Simulation summary

Task: estimate the DFT (PBE) result for Fe1 Mn1 Pt2 (space group #47) (+1.6% axial strain along [010] at fixed cross-section).
Answer: electronic density of states near the Fermi level (within about 0.4 eV) 0.647 states/eV per atom, largest local spin magnetic moment μ_spin 3.614 μB, strain energy 2.516 meV per atom and tension-positive uniaxial stress 4.357 GPa

Q: What does DFT (PBEsol) give for Hf1 Mo1 O8 Ti2 (space group #65)?
A: The electronic density of states near the Fermi level (within about 0.4 eV) is 0.325 states/eV per atom, the spin polarization P close to the Fermi level is 56.33 % and the largest local spin magnetic moment μ_spin is 1.266 μB.